DFT results

| crystal | system | functional | remark | difference of the Ta 4f binding energy from that of gaseous TaF5 (the solid's counted from the Fermi level, and the gas's from the vacuum level) [eV] | core-level Ta 4f binding-energy shift (relative to the mean line inside the electrode without the defect) [eV] |
|---|---|---|---|---|---|
| monoclinic HfO2(001) between TaC(001) electrodes | Ta atom (bonded to 5 C at 2.14 to 2.33 Å; 2.2 Å from the defect's centre; in the electrode's outer plane) at an O vacancy (2.1 Å into the monoclinic HfO2(001) from the electrode's outer plane) in a stack | LAK ΔSCF on r²SCAN geometries | atoms' shifts narrowly missed their lab check; one small model of the interface; the stack has a lower, rebuilt form; atoms move off their sites | -12.05 | -0.21 |